DFT results

Mg2ScZrAu2Ag2 (space group P-4m2, no. 115), Zr-site Ta (Ta_Zr), 1 in every 4 substituted by AM05 -> electronic density of states near the Fermi level (within about 0.4 eV) 0.528 states/eV per atom
Pt2PdNi3 (space group P3m1), (11-20) surface, 6.7 Å film by PBEsol -> electronic density of states near the Fermi level (within about 0.2 eV) 1.688 states/eV per atom, spin polarization P close to the Fermi level -57.00 %, largest on-site spin moment 0.905 μ_B